compound & symmetry & case & theory & remark & γ_surf [J/m²] \\
\hline
ordered BaSe0.5Te0.5(11-20) & R-3m & d_slab = 9.5 Å & PBEsol & - & 0.57 \\
Ga2 La1 Pd2(100) & P4/nmm & d_slab = 4.4 Å & OFR2 & doubtful: it includes the strain energy of another functional's geometry & 1.17 \\
Pt2ZnGe2 & P-3m1 & (11-20) surface, 8.6 Å film & LDA (VWN) & doubtful: it includes the strain energy of another functional's geometry & 1.00 \\
Co2 Ge3(010) & C2/c & d_slab = 4.9 Å & HSE06 & doubtful: it includes the strain energy of another functional's geometry & 1.17 \\